First-principles data

With BEEF-vdW on rev-vdW-DF2 geometries, we obtain for an ordered monolayer of the carboxylic acid C13H23F3O2 (R-COOH → RCOO* + ½ H2, R = 12,12,12-trifluorododecyl) on bare Ir(111) (3.93 molecules per nm², 1 per cell) (remark: not checked against measurements) a work function of the uncoated surface of 5.72 eV.